- monoclinic gallium oxide, C incorporated on the O sublattice (C_O), 3-coordinate O site, mean O–Ga bond length 1.91 Å, spin-only moments 1 μB (charge +3) and 0 μB (charge +2), charge +2 in a higher-lying local minimum: DD-r2SCAN (remark: it has rearranged away from the named sites; one charge is never the lowest (negative U); such values missed their lab check) E_rel (q = +3, from the q = +2 geometry) 1.68 eV, Huang-Rhys parameter for charge state +3, from the relaxed geometry of charge state +2 61, effective harmonic phonon energy of the q = +3 potential energy curve in the +3/+2 configuration coordinate diagram 24 meV, E_rel (q = +2, from the q = +3 geometry) 1.81 eV, Huang-Rhys parameter for charge state +2, from the relaxed geometry of charge state +3 46, effective harmonic phonon energy of the q = +2 potential energy curve in the +3/+2 configuration coordinate diagram 36 meV